Formula & Symmetry & Case & Functional & Valence band maximum below the vacuum level [eV] \\
\hline
MgZnO2 & P3m1 & (11-20) surface, 4.9 Å film & DFT (LDA) & 5.97 \\
(001) HfWO$_4$ surface & P2$_1$/c & 5.1 Å thick & DFT-PBE & 4.33 \\
rhombohedral Bi2Se3 & R-3m & sheet, 2 layers & DFT (LDA) & 5.61 \\
(11$\bar{2}$0) CdSnSeTe surface & R3m & 4.3 Å thick & DFT-PBEsol & 5.08 \\